First-principles data

r2SCAN molecular dynamics predicts that one impact of a neutral 15 eV He atom on bare W(100) (incident along the normal, on a line that passes 1.18 Å from W at the top and 1.79 Å from W at the top, slab at 0 K, depths below the host's highest atom, negative above it) (remark: one trajectory, not a mean) has a kinetic energy carried by the projectile 0.5 fs into the trajectory of 14.95 eV, a kinetic energy carried by the projectile 2.9 fs into the trajectory of 14.82 eV, a kinetic energy carried by the projectile 5.3 fs into the trajectory of 14.49 eV, a kinetic energy carried by the projectile 7.8 fs into the trajectory of 13.54 eV, a kinetic energy carried by the projectile 10.5 fs into the trajectory of 9.57 eV and a kinetic energy carried by the projectile 11.1 fs into the trajectory of 8.63 eV.
DD-RSH-CAM predicts that boron at an interstitial site in 2H-MoSe$_2$ (remark: a lower state may be missing; this method missed its lab check on levels) has an emission FWHM at room temperature for hole capture in charge state -1 of 0.35 eV.
r²SCAN gives V_Ni–V_Al complex in Al$_3$Ni$_5$ (space group Cmmm) (in the setting with a < b) (remark: this method missed its lab check on diffusion in compounds) an effective defect formation energy in the stoichiometric compound at 300 °C of 2.61 eV.
transition-state theory on r2SCAN+rVV10 predicts that MoO2Cl2 adsorbed on a full inhibitor layer of thiophene (bound by thiophene → C4H3S* + ½ H2; 3.9 per nm²), less one molecule per cell, on bare TiN(100) (1.78 nm² cell) (remark: not checked against measurements; its electronic state is in doubt; with estimated vibrations) has an Arrhenius desorption activation energy of the intact molecule at 400 °C of 4.21 eV, a log10(ν$_{des}$ / s⁻¹) for desorption of the intact molecule at 400 °C of 19.1, a log10(k$_{des}$/s⁻¹) for molecular desorption at 250 °C of -21.5, a log10(k$_{des}$/s⁻¹) for molecular desorption at 400 °C of -12.4 and a log10(k$_{des}$/s⁻¹) for molecular desorption at 550 °C of -6.7.